DFT results

| compound | space group | functional | volume [Å³/atom] |
|---|---|---|---|
| SrIr2As2 | I4/mmm | r²SCAN+rVV10 | 19.9 |